First-principles data

Task: estimate the r²SCAN+D3(BJ)-ATM result for the neutral point defect Va(Hf) in tetragonal hafnium zirconium titanium oxide (HfZr2TiO8) (space group I-4) (48-atom supercell).
Answer: calculated max. energy gap near EF 2.369 eV and calculated E_LUMO − E_HOMO 1.003 eV

Task: estimate the r2SCAN result for the neutral point defect Va(N) (next to 2 In, 1 Sc and 3 Y) in tetragonal yttrium scandium indium nitride (Y2ScInN4) (space group I-4m2) (32-atom supercell).
Answer: calculated max. energy gap near EF 0.212 eV and calculated E_LUMO − E_HOMO 0.000 eV

Q: What does HSE06 give for rhombohedral aluminum gallium zinc oxide (AlGaZnO4) (space group R3m)?
A: The calculated max. energy gap near EF is 3.534 eV and the calculated E_LUMO − E_HOMO is 3.534 eV.

Q: What does TPSS give for the point defect Ga(Ge) (site 2 of 2) in monoclinic Ge3N8Zr3 (space group C2) (1/6 substitution)?
A: The calculated max. energy gap near EF is 1.667 eV and the calculated E_LUMO − E_HOMO is 0.000 eV.